Simulation summary

When KZrS2 in R-3m (r2SCAN-optimized geometry) is calculated with r2SCAN meta-GGA (remark: the lattice has imaginary phonons at 295 K in one or more functionals), the resistivity–mean free path product for transport along a, constant-λ approximation is 13.7 ×10⁻¹⁶ Ω m², the resistivity–mean free path product for transport along c, constant-λ approximation is 226 ×10⁻¹⁶ Ω m² and the resistivity scaling figure of merit ρλ (constant-λ approximation, from orientation-averaged σ) is 20.0 ×10⁻¹⁶ Ω m².

When the reaction AlI4* → AlI3* + I* on Al-terminated Al3Ta(110) is calculated with harmonic transition-state theory on RPBE//rev-vdW-DF2, the log10 of the reverse reaction rate per site in s⁻¹ at unit coverages and 300 °C is 3.7.

We ran ωB97X-D3(BJ) on gaseous Zn(NEt2)2⁺ (doublet, cation of: bis(diethylamido)zinc) and found that its zero point energy (ZPE) is 7.557 eV.

When wurtzite AlN with 8.33% Er on the cation sublattice (fully relaxed Al44Er4N48 supercell, one special quasi-random structure) is calculated with r2SCAN+rVV10, the ε_11^S (static, ⊥ c) is 8.32 and the clamped static relative permittivity along the c axis is 10.09.

We ran RPA@PBEsol//r2SCAN+rVV10 on MeOH adsorbed on α-quartz SiO2(0001) with 9.7 geminal silanols per nm² (coverage 0.70 per nm², intact) (remark: the same calculation in CCSD(T)-corrected RPA+rSE missed its lab check) and found that its adsorption energy (negative if bound) is -0.46 eV.

When a vacant indium site in indium gallium zinc oxide in P2/m (Ga/Zn order: rows, net charge: 0, spin: 1/2, site: In (6 O, d_avg = 2.19 Å), approx. point group: C1) is calculated with HSE06 hybrid DFT (remark: the state is in doubt), the net unpaired spin on all gallium atoms combined is 0.00 electrons, the net unpaired spin on all indium atoms combined is 0.00 electrons, the net unpaired spin on all oxygen atoms combined is 1.00 electrons and the net unpaired spin on all zinc atoms combined is 0.00 electrons.

When an ordered alloy with gallium at a site fraction x = 1/16 on the silicon sublattice of elemental silicon in Fd-3m (neutral Si15Ga supercell, space group F-43m, (111)[11-2] shear, all other stress components relaxed) is calculated with r2SCAN meta-GGA, the strain normal to the shear plane at 21% shear strain is -0.3 %, the strain normal to the shear plane at 24.5% shear strain is -0.4 %, the strain normal to the shear plane at 28% shear strain is -0.5 %, the strain normal to the shear plane at 31.5% shear strain is -0.7 %, the strain normal to the shear plane at 35% shear strain is -1.1 % and the strain normal to the shear plane at 38.5% shear strain is -1.5 %.

We ran r2SCAN meta-GGA on an In atom (with a share of the trapped electrons; neighbours O at 2.08, 2.19, 2.20 and 2.34 Å; nearest metal In at 2.81 Å; 2.25 Å from the defect) at an O vacancy (charge 0; the missing O was bonded to 4 In; nearest metals In at 2.2 Å, In at 2.2 Å, In at 2.4 Å, In at 2.4 Å and In at 3.1 Å) in non-crystalline In–Ga–Zn oxide with [In]:[Ga]:[Zn] = 4:2:3 (remark: a learned potential made the glass) and found that its defect-induced increase in the s-electron population of the atom's sphere is 0.12.

When a Ga atom (neighbours O at 1.81, 1.81 and 1.89 Å; nearest metal Zn at 2.68 Å; 1.83 Å from the defect) with the most spin in its sphere at an O vacancy (charge +1; the missing O was bonded to 2 Ga and 2 Zn; nearest metals Ga at 1.8 Å, Zn at 2.2 Å, Zn at 2.4 Å, Ga at 3.0 Å and Zn at 3.1 Å) in non-crystalline In–Ga–Zn oxide with [In]:[Ga]:[Zn] = 1:3:6 is calculated with LAK on r2SCAN geometries (remark: a learned potential made the glass; it may ionize in a larger cell; this form is never the stable one in HSE06), the N_s↑ − N_s↓ in the atom's PAW sphere is 0.093 electrons, the p-projected spin density integrated over the atomic PAW sphere is 0.098 electrons and the net spin of d character in the atom's projector augmented-wave sphere is 0.007 electrons.

We ran PBEsol on HSE06 geometries on an O vacancy (charge 0; 3.0 Å into the amorphous SiO2 from the interface; nearest its centre are Si at 1.3 Å, Si at 1.4 Å and O at 2.4 Å) in a stack of SiO2 on Si0.75Ge0.25(001) pseudomorphic to Si (remark: atoms' shifts narrowly missed their lab check; one small model of the interface; the alloy is an ordered stand-in) and found that its initial-state Si 2p BE with the defect minus that without it, for one atom 1.3 Å from the defect center is -0.02 eV, its initial-state Si 2p BE with the defect minus that without it, for one atom 1.4 Å from the defect center is 0.00 eV, its initial-state contribution to the defect-induced O 1s binding-energy shift ΔE_B, averaged over 4 atoms at a distance of 2.4 Å from the defect center is 0.05 eV, its initial-state contribution to the defect-induced O 1s binding-energy shift ΔE_B, averaged over 2 atoms at a distance of 2.6 Å from the defect center is -0.04 eV, its initial-state O 1s BE with the defect minus that without it, for one atom 3.2 Å from the defect center is 0.04 eV and its initial-state Si 2p BE with the defect minus that without it, for one atom 3.3 Å from the defect center is -0.02 eV.

We ran HSE06 hybrid DFT on O-vacancy defect in an a-Ga-Zn-O film composition of Ga:Zn = 2:1 (atomic) (realization no. 1 of the 168-atom cell, electron chemical potential at the CBM, atomic reference ½O2) (remark: a learned potential made the glass; not checked against measurements) and found that its formation plus migration energy for long-range diffusion, from the lowest-energy site, charge state +2 is 5.17 eV.

When ZB GaN containing 16.7% strontium and 16.7% zirconium (cation basis) (fully relaxed Ga32Sr8Zr8N48 supercell, one special quasi-random structure) is calculated with r2SCAN+rVV10, the mean atomic charge of Ga from Bader analysis is 1.60 e, the mean atomic charge of Zr from Bader analysis is 2.26 e, the mean atomic charge of Sr from Bader analysis is 1.45 e and the mean atomic charge of N from Bader analysis is -1.68 e.

When an interstitial iridium atom in monoclinic hafnium(IV) oxide (N↑ − N↓ equivalent to 1 μB at q = 0 and 0 μB at q = -1, higher-lying local minimum at q = 0) is calculated with DD-r2SCAN (remark: one charge is never the lowest (negative U); such barriers missed their lab check, and real ones can be far lower), the ΔE_b for electron capture, q = 0 (classical, from potential energy curves along the configuration coordinate) is 0.49 eV and the Marcus barrier for conduction-band electron capture by the 0 charge state is 0.51 eV.

When monoclinic (P21/c) ZrO2 with Ti on 6.25% of the cation sites (clamped to the polar phase's (001) plane at +2% biaxial strain, in its own lowest orientation, one quasi-random Zr30Ti2O64 cell) is calculated with HSE06 on r2SCAN+rVV10 geometries (remark: not checked against measurements), the energy above the polar Pca2_1 film is -91.8 meV per formula unit.

When CH4 on H-precovered Ru(0001) at one monolayer, H in fcc hollows (molecular adsorption, coverage 0.99 nm⁻²) is calculated with r2SCAN+rVV10, the net QTAIM charge of the adsorbate is -0.01 e and the work function shift upon adsorption is -0.04 eV.

We ran RPBE on S at the Cu(111)/α-quartz SiO2(0001) coincidence interface with O-terminated SiO2 (one impurity atom per 0.66 nm², near-coincidence match of 4:1 surface cells, in-plane rotation 0°, misfit accommodated by straining SiO2 2.8% and 2.8%) (remark: not checked against measurements; an idealized interface, with no sites tried inside the SiO2) and found that its solute binding energy at the most stable site relative to a substitutional site in bulk Cu, negative if bound is -0.99 eV.

We ran HSE06 on r2SCAN geometries on an In atom (bonded to 5 O; 2.51 Å from the defect) at interstitial H (charge -1; as H on metal; nearest metals In at 1.8 Å, Zn at 1.9 Å, In at 2.5 Å, In at 2.8 Å and Zn at 2.8 Å) in amorphous indium-zinc oxide (1:1 In:Zn) (remark: such values missed their lab check, which had only other elements; a learned potential made the glass; usually not the lowest form at this charge) and found that its quadrupole coupling constant C_Q of ¹¹⁵In is 123 MHz.

When freestanding monolayer 2H-MoS2 with NO at the S site is calculated with HSE06 hybrid DFT (remark: the same atoms are lower as another defect), the ground-state charge for electron chemical potential at midgap is 0.00 e, the upper end of the range of stable charges is 0.00 e and the minimum stable defect charge q_min is -1 e.

We ran rev-vdW-DF2 on substitutional H at the Ru site 4.3 Å below the Al-terminated RuAl(100) surface (H sits at the side of the vacancy, whose formation is included) and found that its height h of H above the top atoms of the bare surface is -5.60 angstrom, its off-centre displacement of the hydrogen atom is 1.29 angstrom, its nearest H–Ru separation is 1.65 angstrom, its partial charge on H from Bader analysis is -0.42 e and its maximal displacement magnitude among host atoms is 0.04 angstrom.

When a T-phase (P42/nmc) HfO2 (101) film with 6 layers of metal ions and vacuum on both sides (indexed on a 3.6 × 3.6 × 5.2 Å cell, 1×2 cell, bare, doped with 2 La for Hf and 1 O vacancy per 89 Å² cell, dopants in the outermost cation layer) is calculated with LDA on r2SCAN+rVV10 geometries (remark: the same calculation in r2SCAN+rVV10 missed its lab check; the doped film is only metastable; the doped film is only metastable with the dopants in the middle), the La segregation energy with respect to the middle of the slab (negative values favour segregation) is -1.656 eV per La.

We ran RPBE on r2SCAN+rVV10 geometries on one Mo atom on free-standing pristine monolayer h-BN, at 4% biaxial tension (remark: the same calculation in r2SCAN+rVV10 missed its lab check) and found that its adsorption energy at the most stable site, relative to the isolated atom (positive = bound) is -0.12 eV and its relative energy of the permeation transition state (reference: isolated atom) is 4.54 eV.

When the nearest metal to an H on metal at interstitial H (charge -1) in non-crystalline In–Ga–Zn oxide with [In]:[Ga]:[Zn] = 1:3:2 is calculated with HSE06 ΔSCF on r2SCAN geometries (remark: not checked against measurements; a learned potential made the glass; without the cell's charged background, about 0.2 eV higher per unit of positive charge; some sites aren't minima in HSE06; some sites include a lasting rearrangement of the glass; most sites probably have a lower form), the average Zn 2p chemical shift at 10 zinc sites from the mean zinc binding energy in the defect-free film is -0.10 eV, the Zn 2p XPS binding-energy shift from the element's average in the defect-free film (lowest of 10 sites occupied by Zn) is -0.43 eV and the Zn 2p binding energy minus its mean over Zn atoms in the defect-free film, highest of 10 sites where the atom in question is Zn is 0.29 eV.

When atomic F adsorbed on bare bixbyite In2O3(111) (θ = 0.56 nm⁻²) is calculated with r2SCAN+rVV10, the E_def(surface) is 1.55 eV, the interaction energy of adsorbate and substrate frozen in their adsorbed geometries is -4.47 eV, the nonlocal dispersion component of E_ads is -0.09 eV, the change in zero-point vibrational energy on adsorption is 0.04 eV and the highest harmonic ν̃ of the adsorbate is 341 1/cm.

We ran PW6B95-D3(BJ)//ωB97X-D3(BJ) on the gas-phase addition pathway from WO2Cl2 + BH3 to WH(O)(BH2O)Cl2 (remark: not checked against measurements) and found that its enthalpy of reaction at 298 K is -100.4 kJ/mol.